At the LAK level, Mo3B2 (space group P4/mbm) shows an electronic density of states near the Fermi level (within about 0.4 eV) of 0.471 states/eV per atom.